First-principles data

sapphire (Al<sub>2</sub>O<sub>3</sub>), oxygen-site nitrogen paired with a vacancy on the aluminum sublattice, charge -1, spin 1/2, about C1 symmetry, nucleus: Al with 6 O at 1.84 to 1.96 Å, 2.72 Å from the atom with the most spin by HSE06 hybrid DFT => ²⁷Al C<sub>Q</sub> 3.38 MHz, η 0.72, Voronoi spin population of the atom 0.009 electrons, s contribution to the site's PAW-sphere spin magnetisation 0.004 electrons, site-projected net spin of p character (PAW sphere) 0.004 electrons, d contribution to the site's PAW-sphere spin magnetisation 0.001 electrons